First-principles data

clean NiAl(110) vs. a-SiO2 with 4.1 OH/nm², initial uptake of tetrakis(ethylmethylamido)hafnium with no inhibitor, precursor partial pressure 10 Pa / transition-state theory on optB88-vdW//r2SCAN+rVV10 (no better than guessing on published processes) (remark: r2SCAN+rVV10 missed its lab check on sticking probabilities; first steps on ideal surfaces, not a film's selectivity; one patch of a glass that a learned potential made; the slab has a lower form; this approach missed its lab check on selectivity; uptake on NiAl(110) may be too high; uptake on SiO2 may be too high) / base-10 logarithm of the NiAl(110)-to-SiO2 uptake rate ratio at 150 °C 0.0 / base-10 logarithm of the NiAl(110)-to-SiO2 uptake rate ratio at 250 °C 0.0 / base-10 logarithm of the NiAl(110)-to-SiO2 uptake rate ratio at 350 °C 0.0